Calculated properties

SiSn (P3m1)
functional: GGA-PBE
density of states within about 0.4 eV of the Fermi level: 0.106 states/eV per atom

SnPbPSb (R3m)
functional: PBEsol+D3(BJ)
calculated smallest direct gap: 0.629 eV